Simulation summary

Compound & Space group & Case & Method & Remark & Substitutional energy [eV] \\
\hline
CrB-type NbB & #63 & Mg replacing Nb (Mg$_{\mathrm{Nb}}$), site fraction 1/14 & OFR2 & doubtful: it includes the strain energy of another functional's geometry & 2.5 \\
NbVO$_{5}$ & #62 & Bi replacing Nb (Bi$_{\mathrm{Nb}}$), site fraction 1/4 & PBEsol & - & 7.4 \\
NbPd$_{5}$Ag$_{2}$ & #139 & In replacing Pd (In$_{\mathrm{Pd}}$) (next to 4 Ag, 2 Nb and 6 Pd), site fraction 1/20 & PET-MAD-S 1.6 (machine-learned potential) & - & 0.2 \\
Sr$_{2}$SnSe$_{4}$ & #40 & Cl replacing Se (Cl$_{\mathrm{Se}}$) (4-fold site), site fraction 1/16 & PBEsol & - & -0.6 \\
Ta2Nb4As3P3 & Cm & W substituting for Nb (site 1 of 4), 1 in 12 & r2SCAN & - & 1.4 \\
Al$_{8}$PAs$_{6}$Sb & #25 & Te replacing Sb (Te$_{\mathrm{Sb}}$), site fraction 1/4 & r2SCAN & doubtful & 0.3 \\
FeB & #63 & Mo replacing Fe (Mo$_{\mathrm{Fe}}$), site fraction 1/12 & PET-OMat-S (machine-learned potential) & - & 0.5 \\
Pb$_{3}$Sn$_{2}$S$_{3}$Se$_{2}$ & #8 & I replacing Se (I$_{\mathrm{Se}}$) (next to 6 Pb), site fraction 1/6 & PBEsol & - & 0.4 \\
Ti$_{2}$TaZn$_{6}$ & #191 & Mg replacing Zn (Mg$_{\mathrm{Zn}}$), site fraction 1/18 & r2SCAN & - & 1.0 \\
Y$_{4}$Zn$_{3}$In & #166 & Al replacing In (Al$_{\mathrm{In}}$), site fraction 1/4 & BEEF-vdW & doubtful: it includes the strain energy of another functional's geometry & 0.0 \\
Mg$_{2}$ZnWO$_{6}$ & #146 & Ca replacing Mg (Ca$_{\mathrm{Mg}}$) (site 2 of 2), site fraction 1/8 & r2SCAN+rVV10 & - & -0.4 \\
CaY2Au2CuIn3 & Cm & Li substituting for Au, 1 in 6 & r2SCAN & - & 1.6 \\
HfZr$_{2}$TiS$_{8}$ & #1 & Se replacing S (Se$_{\mathrm{S}}$) (site 8 of 8), site fraction 1/16 & optB88-vdW & doubtful: it includes the strain energy of another functional's geometry & 0.7 \\
HfSn3S2Se6 & P2/m & P substituting for S, 1 in 4 & r2SCAN+rVV10 & - & 2.2 \\
TiPdGe & P31m & Pt substituting for Ti, 1 in 9 & HSE06 & - & 1.5 \\
CaCo$_{6}$As$_{4}$ & #187 & Ni replacing Co (Ni$_{\mathrm{Co}}$) (11-fold site), site fraction 1/18 & r2SCAN+rVV10 & - & -0.3 \\
Y$_{8}$ZnAl$_{2}$ & #2 & Lu replacing Y (Lu$_{\mathrm{Y}}$) (next to 2 Al, 10 Y and 1 Zn), site fraction 1/24 & r2SCAN & - & 0.1 \\
SbP$_{5}$ & #8 & Te replacing P (Te$_{\mathrm{P}}$) (site 2 of 5), site fraction 1/30 & r2SCAN+D3(BJ)-ATM+SOC & doubtful: it includes the strain energy of another functional's geometry & 1.0 \\
alpha-SnO & #129 & B replacing Sn (B$_{\mathrm{Sn}}$), site fraction 1/16 & rVV10 & - & -0.1 \\
SrNbIr & #129 & Hf replacing Nb (Hf$_{\mathrm{Nb}}$), site fraction 1/8 & PBEsol & - & -0.8 \\
La$_{6}$Rh$_{2}$CoPt & #146 & Pd replacing Rh (Pd$_{\mathrm{Rh}}$) (next to 1 Co and 6 La), site fraction 1/8 & r2SCAN+SOC & - & 0.2 \\
HfSnO$_{4}$ & #47 & Bi replacing Hf (Bi$_{\mathrm{Hf}}$) (site 2 of 2), site fraction 1/4 & TM & doubtful: it includes the strain energy of another functional's geometry & 8.3 \\
KLaSiSe$_{4}$ & #4 & Bi replacing Si (Bi$_{\mathrm{Si}}$), site fraction 1/4 & PET-OMat-S (machine-learned potential) & - & 2.3 \\
Cd$_{2}$STe & #156 & N replacing S (N$_{\mathrm{S}}$) (site 2 of 3), site fraction 1/9 & r2SCAN & - & 3.8 \\
Au$_{7}$AgIn$_{2}$Sb$_{2}$ & #139 & P replacing Sb (P$_{\mathrm{Sb}}$), site fraction 1/4 & PBEsol & - & 0.9 \\
FeSi-type PdAl & - & Pt replacing Pd (Pt$_{\mathrm{Pd}}$), site fraction 1/16 & PBEsol & - & -0.3 \\
Sc$_{2}$PAs & #166 & N replacing P (N$_{\mathrm{P}}$), site fraction 1/13 & LDA & doubtful: it includes the strain energy of another functional's geometry & 0.2 \\
La$_{2}$NiGa$_{8}$ & #65 & Al replacing Ga (Al$_{\mathrm{Ga}}$) (site 2 of 3), site fraction 1/24 & r2SCAN & doubtful: the cells may differ in a second way, such as a distortion that only some of them made, so their differences needn't come from the stated change & 0.2 \\
Hf$_{2}$CN & #25 & O replacing N (O$_{\mathrm{N}}$) (site 3 of 4), site fraction 1/8 & MACE-MPA-0 (machine-learned potential) & - & -1.4 \\
Fr$_{2}$Ga$_{3}$ & #69 & In replacing Ga (In$_{\mathrm{Ga}}$) (5-fold site), site fraction 1/18 & HSE06 & doubtful: it includes the strain energy of another functional's geometry & 0.1 \\
KB2SbO6 & R-3 & P substituting for Sb, 1 in 4 & PBEsol & doubtful: two programs disagree under PBEsol & -1.0 \\
ScFe$_{4}$P$_{2}$ & #136 & Pt replacing Fe (Pt$_{\mathrm{Fe}}$), site fraction 1/16 & r2SCAN+rVV10 & doubtful: it includes the strain energy of another functional's geometry & -0.4 \\